Calculations on AlCu₃ [No. 194] with DFT-LDA yield a calculated band-gap energy of 0.00 eV. With PBE0@PBE, we obtain for a sheet of BO2N (+1% uniaxial strain in its plane, at right angles to a shortest lattice vector, other dimensions held) a calculated band-gap energy of 3.23 eV.